| Crystal | System | Method | Remark | Energy relative to the wurtzite phase [meV per formula unit] |
|---|---|---|---|---|
| zinc and titanium co-doped GaN, rocksalt phase, at 4.17% and 4.17% of the cation sites, respectively | unstressed, disorder represented by a single Ga44Zn2Ti2N48 quasirandom cell | r2SCAN | the same calculation in r2SCAN+rVV10 missed its lab check | 868.0 |
| gadolinium-doped Al0.83Sc0.17N, hexagonal BN-like polymorph with planarity enforced, 16.7% cation-site doping | unstressed, disorder represented by a single Al32Sc8Gd8N48 quasirandom cell | LDA | not checked against measurements | 131.8 |
| rock salt Al0.75Sc0.25N with compensating vacancies on 4.17% of the cation sites and compensating vacancies on 4.17% of the N sites | unstressed, disorder represented by a single Al34Sc12N46 quasirandom cell | r2SCAN | the same calculation in r2SCAN+rVV10 missed its lab check | 131.9 |
| cation-vacancy-compensated O-doped zinc blende Al0.67Sc0.33N (O on 6.25% of anion sites, vacancies on 2.08% of cation sites) | unstressed, disorder represented by a single Al31Sc16N45O3 quasirandom cell | HSE06 on r2SCAN+rVV10 geometries | not checked against measurements | 122.8 |